{"compound": "Ag₃VS₄", "space_group": "P4₂/n", "method": "r2SCAN+rVV10", "theoretical band gap [eV]": 0.6}
{"compound": "ordered K₁.₂₅Na₀.₇₅S", "space_group": "P-42m", "method": "HSEsol", "theoretical band gap [eV]": 3.3}